Sn4GeSi3 [Pmm2], +2.4% biaxial strain in the (010) plane, other dimensions held | DFT-PBE | energy relative to the unstrained cell: 11.96 meV/atom | mean in-plane stress, positive in tension: 2.700 GPa
Sb2As2Se3Te3 [Pm, No. 6], +1.2% uniaxial strain along [100] | PBE+D3(BJ) | energy relative to the unstrained cell: 0.385 meV/atom | uniaxial stress, positive in tension: 0.370 GPa
ordered Cd0.5Zn0.5S [P-4m2, No. 115], +2.25% biaxial strain in the (001) plane, other dimensions held | Stillinger-Weber (force field) | energy relative to the unstrained cell: 11.74 meV/atom | mean in-plane stress, positive in tension: 3.589 GPa
TaWCSi [C2/m, No. 12], +2.4% biaxial strain in the (001) plane, other dimensions held | MACE-MPA-0 (machine-learned potential) | energy relative to the unstrained cell: 25.22 meV/atom | mean in-plane stress, positive in tension: 12.09 GPa
Cd2ZnS2Se [P3m1, No. 156], +2.4% uniaxial strain along [11-20] | Stillinger-Weber (force field) | energy relative to the unstrained cell: 4.340 meV/atom | uniaxial stress, positive in tension: 2.388 GPa
L10 CuNi, +3% uniaxial strain along [100], other dimensions held | MEAM (force field) | energy relative to the unstrained cell: 8.119 meV/atom | uniaxial stress, positive in tension: 7.229 GPa
H [Cmmm], +1.5% shear strain between [010] and [100] | r²SCAN+D3(BJ) | energy relative to the unstrained cell: 0.017 meV/atom | shear stress: 0.020 GPa
Ti4Nb2C3N3 [Pm], -0.8% biaxial strain in the (001) plane | SevenNet-l3i5 (machine-learned potential) | energy relative to the unstrained cell: 2.019 meV/atom | mean in-plane stress, positive in tension: -3.910 GPa
Cr2VAs2I2 [C2/m], +1.6% uniaxial strain along [001] | MACE-MPA-0 (machine-learned potential) | energy relative to the unstrained cell: 0.591 meV/atom | uniaxial stress, positive in tension: 0.470 GPa
WNbO4 [P-6m2, No. 187], -2% biaxial strain in the (0001) plane | PBE+D3(BJ) (remark: doubtful) | energy relative to the unstrained cell: 19.48 meV/atom
ordered W0.5Mo0.5S2 [R3m, No. 160], -0.75% uniaxial strain along [1-100] | PBE+D3(BJ) | energy relative to the unstrained cell: 0.752 meV/atom | uniaxial stress, positive in tension: -1.734 GPa
Ge2Bi2Te5 [R3m, No. 160], +2.25% biaxial strain in the (0001) plane, other dimensions held | DFT (LDA) | energy relative to the unstrained cell: 9.274 meV/atom | mean in-plane stress, positive in tension: 2.064 GPa
ordered Cd0.5Hg0.5S [P3m1, No. 156], -3.6% biaxial strain in the (10-10) plane, other dimensions held | DFT-PBEsol | energy relative to the unstrained cell: 30.28 meV/atom | mean in-plane stress, positive in tension: -5.542 GPa
MnRuO3 [R3c, No. 161], +2% biaxial strain in the (0001) plane, other dimensions held | CHGNet 0.3.0 (machine-learned potential) | energy relative to the unstrained cell: 7.424 meV/atom | mean in-plane stress, positive in tension: 5.645 GPa
NiAl5 [C2/m, No. 12], +1.5% biaxial strain in the (001) plane | EAM (force field) | energy relative to the unstrained cell: 3.189 meV/atom | mean in-plane stress, positive in tension: 2.278 GPa
kesterite Cu2ZnSnSe4 [I-4], +3.38% shear strain between [110] and [001] | PET-OMat-S (machine-learned potential) | energy relative to the unstrained cell: 2.811 meV/atom | shear stress: 1.115 GPa